First-principles data

collision-limit rate theory on PW6B95-D3(BJ)//ωB97X-D3(BJ) gives the gas-phase ligand-exchange reaction MoBr4 + AlCl3 → MoBr3Cl + AlBrCl2 (remark: not checked against measurements; no saddle was found, and the real rate may be far lower) a log10 of an upper limit on the rate constant (cm³ molecule⁻¹ s⁻¹) at 100 °C in the high-pressure limit of -10.0, a log10 of an upper limit on the rate constant (cm³ molecule⁻¹ s⁻¹) at 200 °C in the high-pressure limit of -9.8, a log10 of an upper limit on the rate constant (cm³ molecule⁻¹ s⁻¹) at 300 °C in the high-pressure limit of -9.7 and a log10 of an upper limit on the rate constant (cm³ molecule⁻¹ s⁻¹) at 400 °C in the high-pressure limit of -9.6.
collision theory for hard spheres 5 Å across predicts that the gas-phase reaction MoO2Br2 + Si(O)(OSiH3)2 → MoO2(OSiBr(OSiH3)2)Br (second reactant: a molecular model of a silanone, which is an Si=O; surface modeled: silica) (remark: not checked against measurements; no saddle was found, and the real rate may be far lower) has a log10 of an upper limit on the rate constant (cm³ molecule⁻¹ s⁻¹) at 100 °C in the high-pressure limit of -9.6, a log10 of an upper limit on the rate constant (cm³ molecule⁻¹ s⁻¹) at 200 °C in the high-pressure limit of -9.6, a log10 of an upper limit on the rate constant (cm³ molecule⁻¹ s⁻¹) at 300 °C in the high-pressure limit of -9.5 and a log10 of an upper limit on the rate constant (cm³ molecule⁻¹ s⁻¹) at 400 °C in the high-pressure limit of -9.5.
collision theory for hard spheres 5 Å across gives the gas-phase reaction MoCl5 + SiH3OSiOSiH3 → Mo(SiCl(OSiH3)2)Cl4 (second reactant: a molecular model of a twofold Si, which is a silylene; surface modeled: silica) (remark: not checked against measurements; no saddle was found, and the real rate may be far lower) a log10 of an upper limit on the rate constant (cm³ molecule⁻¹ s⁻¹) at 100 °C in the high-pressure limit of -9.6, a log10 of an upper limit on the rate constant (cm³ molecule⁻¹ s⁻¹) at 200 °C in the high-pressure limit of -9.6, a log10 of an upper limit on the rate constant (cm³ molecule⁻¹ s⁻¹) at 300 °C in the high-pressure limit of -9.5 and a log10 of an upper limit on the rate constant (cm³ molecule⁻¹ s⁻¹) at 400 °C in the high-pressure limit of -9.5.
collision-limit rate theory on CCSD(T)//ωB97X-D3(BJ) predicts that the gas-phase ligand-exchange reaction TaBr5 + AlI3 → TaBr4I + AlBrI2 (remark: not checked against measurements; no saddle was found, and the real rate may be far lower) has a log10 of an upper limit on the rate constant (cm³ molecule⁻¹ s⁻¹) at 100 °C in the high-pressure limit of -9.9, a log10 of an upper limit on the rate constant (cm³ molecule⁻¹ s⁻¹) at 200 °C in the high-pressure limit of -9.8, a log10 of an upper limit on the rate constant (cm³ molecule⁻¹ s⁻¹) at 300 °C in the high-pressure limit of -9.8 and a log10 of an upper limit on the rate constant (cm³ molecule⁻¹ s⁻¹) at 400 °C in the high-pressure limit of -9.8.